Simulation summary

DFT (r2SCAN) run on Ga_i in amorphous Ta3N5, in the +3 charge state, mean over the most stable site of each cell (remark: a learned potential made the glass) finished: net Bader charge of Ga = 1.73 e, total spin magnetic moment = 0.0 μ_B
HSE06 on r2SCAN+rVV10 geometries run on a bilayer of GaSe-type In2SSe (S-In-In-Se from the bottom) on InSe in AbbA CbbC stacking, sites lettered from the bottom, anions in capitals, strained to a common lattice (remark: not checked against measurements) finished: valence band edge E_v relative to the upper vacuum level (at fractional position 0.15 along the line from Γ to K) = -6.139 eV, contribution of layer 1 from the bottom to the valence band maximum = 60 %, contribution of layer 2 from the bottom to the valence band maximum = 40 %, conduction band minimum at Γ relative to the top vacuum level = -4.252 eV, share of the CBM partial charge density in layer 1 from the bottom = 23 %, share of the CBM partial charge density in layer 2 from the bottom = 77 %
HSE06+D3(BJ) run on interstitial O atom close to the interface of amorphous HfO2 with single-layer WS2, 3.7 Å from interface 2 in a-HfO2, bonded to 2 Hf for q = 0 and to 4 Hf for q = -2 (remark: one site in one model; a metastable level; the defect moves or rebonds away from this site; its depth differs with its charge; this method missed its lab check) finished: Fermi level at the 0/-1 charge-state crossover, relative to the monolayer WS2 VBM = 1.47 eV, depth of the (0/-1) trap level below the conduction band edge of monolayer WS2 = 0.60 eV, trap energy E_T − E_V for the 0/-1 transition, with respect to the a-HfO2 valence band = 2.77 eV, depth of the (0/-1) defect level below the conduction band edge of amorphous HfO2 = 2.79 eV
DFT (r2SCAN) run on amorphous In-Ga oxide (In:Ga = 2:1), In atom (bonded to 6 O; 3.66 Å from the defect) at an O vacancy with one H 4.3 Å away (charge -1; as H on metal; the missing O was bonded to 2 In and 1 Ga; the metals nearest to the vacant site are In at 1.8 Å, In at 2.0 Å, In at 2.2 Å, In at 2.3 Å and In at 3.8 Å) (remark: not checked against measurements; a learned potential made the glass; it may ionize in a larger cell; metals trap two of the electrons, and in HSE06 such forms are almost never as stable as charge +1; without the cell's charged background, about 0.2 eV higher per unit of positive charge; with the core hole its sign may differ) finished: initial-state ΔBE(In 1s) vs. the In mean in the defect-free film = -0.05 eV, In 1s binding energy shift without final-state effects, relative to the same atom in the absence of the defect = -0.09 eV